Calculated properties

wurtzite AlN with Li on 8.33% of the cation sites and Ti on 16.7% of the cation sites, stress-free, one quasi-random Al36Ti8Li4N48 cell, uniform polarization reversal through the layered hexagonal structure
functional: r2SCAN+rVV10
remark: not checked against measurements
switching barrier: 90.1 meV per formula unit
energy of the reversed state relative to the start, with the dopants left in place: -2.2 meV per formula unit
spontaneous polarization (half the charge switched along c): 128.6 μC/cm²

Ca-doped wurtzite ZnO with Ca on 16.7% of cation sites, zero pressure, single Zn40Ca8O48 SQS realization, lowest switching path found with all atoms free to move independently, 48 f.u.
functional: r2SCAN+rVV10
remark: not checked against measurements
switching barrier: 47.5 meV per formula unit

polar o-Hf0.5Zr0.5O2 with 6.25% of the cations replaced by Lu and 1.56% of the O sites left vacant as compensation, uniform cation-plane-crossing switching path through Pbcm (oxygen crosses), (001) film, ε_biax = 0%, one quasirandom Hf15Zr15Lu2O63 cell
functional: DFT (PBEsol)
remark: not checked against measurements
switching barrier: 156.0 meV per formula unit
energy of the reversed state relative to the start, with the dopants left in place: 2.8 meV per formula unit
spontaneous polarization (half the charge switched along c): 66.4 μC/cm²

Y-doped wurtzite AlN with Y on 8.33% of cation sites, (0001) layer under equibiaxial strain of +2%, one Al44Y4N48 special quasi-random cell, domain-wall-free polarity inversion through the h-BN-like layered structure
functional: r2SCAN+rVV10
remark: not checked against measurements
switching barrier: 270.4 meV per formula unit
energy of the reversed state relative to the start, with the dopants left in place: 0.5 meV per formula unit

GaN (wurtzite), Be content 25% and Ge content 25% of cation sites, zero stress, one Ga24Be12Ge12N48 SQS supercell, coherent switching path through the planar layered-hexagonal structure
functional: HSE06 on r2SCAN+rVV10 geometries
remark: not checked against measurements
switching barrier: 461.0 meV per formula unit

HfO2:(Mg,Nb) in the polar Pca2₁ phase, on 3.12% and 6.25% of cation sites respectively, fully relaxed at zero stress, one Hf29Nb2MgO64 special quasirandom structure, uniform switching path that exchanges the polar and spacer layers
functional: DFT (PBEsol)
remark: not checked against measurements; another path to the same state is lower
switching barrier: 78.1 meV per formula unit

ZrO2:(Zn,W) in the polar Pca2₁ phase, on 6.25% and 6.25% of cation sites respectively, zero external stress, single Zr28Zn2W2O64 SQS cell, concerted ferroelectric switching via tetragonal geometry
functional: DFT (LDA)
remark: not checked against measurements
switching barrier: 27.0 meV per formula unit
energy of the reversed state relative to the start, with the dopants left in place: -2.7 meV per formula unit
spontaneous polarization (half the charge switched along c): 55.2 μC/cm²

polar o-HfO2 with 12.5% of the cations replaced by Sc and 3.12% of the O sites left vacant as compensation, (111) epitaxial film, -2% biaxial strain, alloy modeled by one Hf28Sc4O62 SQS, polarization reversal of 32 formula units along the lowest path found without constraints
functional: DFT (PBEsol)
remark: not checked against measurements
switching barrier: 27.3 meV per formula unit

Pca2_1 ZrO2:(Y,Gd) with 3.12% Y and 3.12% Gd on the cation sublattice and 1.56% charge-compensating V_O on the O sublattice, 0 GPa, one Zr30YGdO63 quasirandom supercell, spatially uniform +P to −P switching, cross-plane oxygen motion through Pbcm
functional: DFT (PBEsol)
remark: not checked against measurements
switching barrier: 134.1 meV per formula unit
energy of the reversed state relative to the start, with the dopants left in place: 2.4 meV per formula unit
spontaneous polarization (half the charge switched along c): 66.3 μC/cm²

w-Al0.67Sc0.33N:(Zn,O) with Zn substituting 2.08% of cations and O substituting 2.08% of anions, zero stress, one Al31Sc16ZnN47O SQS supercell, coherent switching path through the planar layered-hexagonal structure
functional: DFT (LDA)
remark: not checked against measurements
switching barrier: 47.2 meV per formula unit
energy of the reversed state relative to the start, with the dopants left in place: 7.0 meV per formula unit

aluminum-doped wurtzite ZnO (4.17% of the cation sites) with 2.08% compensating cation vacancies, zero stress, one Zn45Al2O48 SQS supercell, coherent switching path through the planar layered-hexagonal structure
functional: DFT (LDA)
remark: not checked against measurements
switching barrier: 106.1 meV per formula unit
energy of the reversed state relative to the start, with the dopants left in place: 0.2 meV per formula unit

wurtzite GaN with Zn on 4.17% of the cation sites and Sn on 4.17% of the cation sites, stress-free, one quasi-random Ga44Zn2Sn2N48 cell, lowest unconstrained path found for polarization reversal in 48 formula units
functional: HSE06 on r2SCAN+rVV10 geometries
remark: not checked against measurements
switching barrier: 105.2 meV per formula unit

cation–anion codoped Pca2₁ ZrO2 (V on 12.5% of cation sites, N on 6.25% of anion sites), fully relaxed at zero stress, one Zr28V4O60N4 special quasirandom structure, uniform switching path that exchanges the polar and spacer layers
functional: r2SCAN+rVV10
remark: not checked against measurements; the polar phase is strongly distorted; a more distorted form of the stress-free polar phase is lower
switching barrier: 18.9 meV per formula unit
energy of the reversed state relative to the start, with the dopants left in place: 19.0 meV per formula unit
spontaneous polarization (half the charge switched along c): 30.8 μC/cm²

polar orthorhombic (Pca21) ZrO2 with Ho on 6.25% of the cation sites and compensating vacancies on 1.56% of the O sites, stress-free, one quasi-random Zr30Ho2O63 cell, uniform polarization reversal with the polar and spacer layers swapping roles
functional: HSE06 on r2SCAN+rVV10 geometries
remark: not checked against measurements
switching barrier: 32.4 meV per formula unit

ferroelectric Pca21-phase ZrO2 with uncompensated V_O (1.56% of O sites), (001) film at 0% biaxial strain, Zr32O63 cell, lowest unconstrained path found for polarization reversal in 32 formula units
functional: DFT (PBEsol)
remark: not checked against measurements; a path that begins at a vacancy wasn't tried
switching barrier: 30.8 meV per formula unit

wurtzite AlN with Zn on 16.7% of the cation sites and Zr on 16.7% of the cation sites, (0001) film at +2% biaxial strain, one quasi-random Al32Zn8Zr8N48 cell, uniform polarization reversal through the layered hexagonal structure
functional: DFT (PBEsol)
remark: not checked against measurements
switching barrier: 168.1 meV per formula unit
energy of the reversed state relative to the start, with the dopants left in place: -7.1 meV per formula unit
spontaneous polarization (half the charge switched along c): 105.6 μC/cm²